Compound, Symmetry, Theory, Formation energy [eV/atom]
Tc2VTi, #225, DFT-r2SCAN, -0.50
CaLaCoNbO6, P21, DFT-r2SCAN, -2.94
SnSr2S4, #40, DFT-r2SCAN, -1.63
AlFe2AgTe4, #121, r²SCAN+rVV10, -0.15